Calculated properties

PdSc, (110) surface slab, approx. thickness 9 Å, Zr instead of the outermost Sc by PBEsol → density of states within about 0.2 eV of the Fermi level 0.852 states/eV per atom
AlCo2Mo (No. 225), (110) facet, 6.2 Å thick film by r²SCAN → density of states within about 0.2 eV of the Fermi level 0.814 states/eV per atom, spin polarisation near the Fermi level 5.16 %, largest spin moment on one atom 1.385 μB
NiBa2O4 (No. 139) by PBEsol → density of states within about 0.2 eV of the Fermi level 1.057 states/eV per atom
InNbHfC (No. 164) by PBEsol → density of states within about 0.2 eV of the Fermi level 0.293 states/eV per atom, shear modulus (Hill average) 105.6 GPa, Young's modulus (Hill average) 258.5 GPa, elastic constant C11 307.7 GPa, elastic constant C12 79.43 GPa, elastic constant C13 89.50 GPa
MoW4Ta (No. 164) by HSE06 → density of states within about 0.2 eV of the Fermi level 0.278 states/eV per atom
Al3ZnMg3Ge2 (No. 189), (10-10) facet, 11.7 Å thick film by r2SCAN+rVV10 (remark: doubtful) → density of states within about 0.2 eV of the Fermi level 0.253 states/eV per atom
SrRh2Zn (R-3m), (10-10) surface, 7.6 Å film by GAM → density of states within about 0.2 eV of the Fermi level 1.065 states/eV per atom
Pt3Ge2Si2 (No. 12), (001) facet, 10.0 Å thick film by r2SCAN+SOC → density of states within about 0.2 eV of the Fermi level 0.382 states/eV per atom